Computed values

| Compound | Case | Theory | Remark | net growth per cycle (GPC) of Mo at 300 °C [atoms/nm²] |
|---|---|---|---|---|
| thermal atomic layer deposition of molybdenum on Mo(321) with MoCp(CO)2(NO) as the precursor and O2 as the co-reactant | doses: 10 Pa for 2 s then 100 Pa for 10 s, with 5 s purges | a mean-field microkinetic model on RPBE//rev-vdW-DF2 (worse than guessing on published processes) | this model missed its lab check; every site acts as a step edge in the model; the model has no sink for the precursor's carbon, so any that stays limits growth; saturation is unsure, as dense layers rebuild the surface; self-limited growth, with solid Mo4O11 favoured; the outcome rests on a by-product's vapour pressure, which is very unsure | 1.4 |